Calculated properties

Compound	System	Functional	Remark	F passivation (binding) energy vs. interstitial F at 6.0 Å depth in Al0.25Ga0.75N, E_F − E_VBM = 0 in Al0.25Ga0.75N, positive if bound [eV]
nitrogen dangling bond with two Ga neighbours and one Al neighbour plus an added F atom, near the interface of Si3N4 grown on the polar faces of Al0.25Ga0.75N	1.0 Å into the Al0.25Ga0.75N from interface 2, the N face, (000-1), of Al0.25Ga0.75N against Si3N4	r2SCAN	one site in one model; a nearby site is lower; a lower state of another sort isn't counted; the site was built around H, so may be tight; a lower structure may be missing; the passivant doesn't stay bonded at the defect; the defect moves or rebonds away from this site; its depth differs with its charge; not checked against measurements	2.78